Simulation summary

| formula | space group | system | functional | remark | electron effective mass [m_e] |
|---|---|---|---|---|---|
| BaMgO2 | P4/nmm | - | PBEsol+D3(BJ) | - | 0.48 |
| CsKNb2O6 | R3m | - | r²SCAN | - | 1.49 |
| rock-salt CsF | Fm-3m | +2.25% biaxial strain in the (001) plane, other dimensions held | r²SCAN | - | 0.43 |
| AsK2Li4Sb | Pmm2 | - | r²SCAN | - | 0.27 |
| Ag2Te4W | I-42m | - | DFT-LDA | doubtful | 0.40 |
| Rb2LiInBr2Cl4 | P-1 | - | vdW-DF-C09 | - | 0.63 |
| N2OTaY | Ima2 | - | optB86b-vdW | - | 0.47 |
| Ba2BrClMgS2 | I4mm | - | MS1 | - | 0.77 |